| Compound | System | Functional | Remark | Imaginary vibrational frequency of H in the fixed host (lowest of three modes) [cm⁻¹] | Intermediate of the three vibrational eigenfrequencies of the H atom in a static host [1/cm] | Hydrogen vibrational wavenumber in the fixed host (highest of three modes) [1/cm] |
|---|---|---|---|---|---|---|
| excess hydrogen atom in a-Pd80Si20 | single cell, highest saddle point on the lowest-barrier percolation path, Pd neighbors at 1.74, 1.75 and 1.82 Å | r²SCAN | a learned potential made the glass | 260 | 999 | 1350 |